Q: What does r²SCAN give for a (110)-oriented surface of A15 Ta₃Sb (outermost layer Sb, subsurface Ta and, on the other side, outermost layer Ta, subsurface Ta and Ta)?
A: The surface energy γ̄ (mean of top and bottom surfaces) is 2.08 J/m² and the tensile surface stress averaged over both faces and all in-plane directions is 3.3 N/m.

Q: What does r²SCAN give for a (0001)-oriented surface of SrCa₃Mg₈ [R3m] (outermost layer 3 Mg, subsurface Ca, Mg, Ca, 3 Mg and Ca and, on the other side, outermost layer Sr, subsurface Mg)?
A: The surface energy γ̄ (mean of top and bottom surfaces) is 0.69 J/m² and the tensile surface stress averaged over both faces and all in-plane directions is 0.5 N/m.

Task: estimate the r²SCAN result for a (101)-oriented surface of MgSnP₂ [I-42d] (outermost layer half a plane of P, subsurface Mg, P and Sn).
Answer: surface energy γ̄ (mean of top and bottom surfaces) 0.88 J/m², depth of empty surface states below the conduction band minimum 0.61 eV and tensile surface stress averaged over both faces and all in-plane directions 2.0 N/m

Q: What does r2SCAN+rVV10 give for the (101) surface of chalcopyrite ZnSnAs2 [I-42d] (ending in As over Zn and, on the other side, ending in Zn over As)?
A: The surface energy γ̄ (mean of top and bottom surfaces) is 0.95 J/m² and the tensile surface stress averaged over both faces and all in-plane directions is 1.2 N/m.

Q: What does r²SCAN give for a (001)-oriented surface of Cr₃Al₄ [I4/mmm] (outermost layer Al, subsurface Cr and Cr and, on the other side, outermost layer Al, subsurface Cr and Al)?
A: The surface energy γ̄ (mean of top and bottom surfaces) is 1.23 J/m² and the tensile surface stress averaged over both faces and all in-plane directions is 1.7 N/m.

Q: What does r²SCAN give for a (10-11)-oriented surface of Sc₃IrGa₅ [P-62m] (outermost layer Ga, subsurface Sc and, on the other side, outermost layer Sc, subsurface Ga)?
A: The surface energy γ̄ (mean of top and bottom surfaces) is 1.69 J/m² and the tensile surface stress averaged over both faces and all in-plane directions is 0.6 N/m.

Task: estimate the r²SCAN result for a (001)-oriented surface of Tb₃Tl₅ [Cmcm] (outermost layer Tl, subsurface 2 Tb and, on the other side, outermost layer TbTl₃, subsurface Tl).
Answer: surface energy γ̄ (mean of top and bottom surfaces) 0.86 J/m² and tensile surface stress averaged over both faces and all in-plane directions 1.4 N/m

Task: estimate the r²SCAN result for a (001)-oriented surface of BaPdPtSn₂ [P4/nmm] (outermost layer half a plane of Ba, subsurface Pt and, on the other side, outermost layer half a plane of Ba, subsurface Sn).
Answer: surface energy γ̄ (mean of top and bottom surfaces) 0.87 J/m² and tensile surface stress averaged over both faces and all in-plane directions 0.3 N/m